Calculated properties

scalar-relativistic PBE0 run on an isolated pair of neutral Ne and Ir atoms, lowest electronic state found, classical scattering by the repulsive part of the potential, by centre-of-mass energy (remark: not checked against measurements) finished: momentum-transfer cross section (at 100 eV) = 3.37 Å², momentum-transfer cross section (at 300 eV) = 2.04 Å², momentum-transfer cross section (at 1000 eV) = 1.07 Å², momentum-transfer cross section (at 3000 eV) = 0.532 Å²
scalar-relativistic ωB97M-V run on pair of neutral N and Cu atoms in vacuum, lowest-lying state found, classical elastic scattering, repulsive part of the interaction, vs. relative kinetic energy (remark: not checked against measurements) finished: momentum-transfer cross section (at 100 eV) = 2.01 Å², momentum-transfer cross section (at 300 eV) = 1.14 Å², momentum-transfer cross section (at 1000 eV) = 0.567 Å², momentum-transfer cross section (at 3000 eV) = 0.243 Å²
scalar-relativistic r²SCAN run on pair of neutral Na and Si atoms in vacuum, lowest-lying state found, classical elastic scattering, repulsive part of the interaction, vs. relative kinetic energy (remark: not checked against measurements) finished: momentum-transfer cross section (at 100 eV) = 2.35 Å², momentum-transfer cross section (at 300 eV) = 1.33 Å², momentum-transfer cross section (at 1000 eV) = 0.560 Å², momentum-transfer cross section (at 3000 eV) = 0.222 Å²
scalar-relativistic ωB97M-V run on pair of neutral O and Cd atoms in vacuum, lowest-lying state found, classical elastic scattering, repulsive part of the interaction, vs. relative kinetic energy (remark: not checked against measurements) finished: momentum-transfer cross section (at 100 eV) = 2.86 Å², momentum-transfer cross section (at 300 eV) = 1.69 Å², momentum-transfer cross section (at 1000 eV) = 0.856 Å², momentum-transfer cross section (at 3000 eV) = 0.391 Å²